Formula & System & Theory & Remark & Result \\
\hline
thermal ALD of molybdenum films on Mo(111) from Mo(CO)6, with N2H4 as the second reactant & doses: 10 Pa for 2 s then 100 Pa for 10 s, with 5 s purges & a mean-field microkinetic model on optB88-vdW//rev-vdW-DF2 (worse than guessing on published processes) & this model missed its lab check; the model has no sink for the precursor's carbon, so any that stays limits growth; saturation is unsure, as dense layers rebuild the surface; no growth of Mo, with solid MoN favoured; that may be false, as this functional puts deposition too far uphill; the precursor alone deposits more if its residues can form a compound & net Mo growth per cycle (100 °C) 0.14 atoms/nm² \\
thermal ALD of MoSi$_{2}$ on Si-terminated hexagonal MoSi$_{2}$(10-11) from MoOCl$_{4}$, then Si$_{2}$Cl$_{6}$, then H$_{2}$ & doses: 10 Pa for 2 s then 100 Pa for 10 s then 100 Pa for 10 s, with 5 s purges & a mean-field microkinetic model on rev-vdW-DF2 (worse than guessing on published processes) & this model missed its lab check; some by-products' volatility is assumed; saturation is unsure, as dense layers rebuild the surface; no growth of MoSi2, with solid MoCl2 favoured; that may be false, as this functional puts deposition too far uphill & net Mo growth per cycle (100 °C) 0.00 atoms/nm²; net Si growth per cycle (100 °C) 0.00 atoms/nm²; net Mo growth per cycle (200 °C) 0.00 atoms/nm²; net Si growth per cycle (200 °C) 0.00 atoms/nm² \\